At the PBEsol level, the band of the antisymmetric deformation of CH3 bonded to C (mixed with the scissor of CH2 bonded to two C; 2 modes per cell) at the reacting site after the step O-H* + O-Si(nPr)Cl2* → (O)2Si(nPr)Cl* + HCl (earlier: Si(nPr)Cl3 binds at O-H and loses Cl as HCl) on amorphous SiO2 with 4.1 OH per nm² (1.5 nm² cell) (remark: such values missed their lab check in r2SCAN+rVV10; one small patch, and a learned potential made the glass; the product may have lower forms) shows a harmonic wavenumber (intensity-weighted mean) of 1424 cm-1.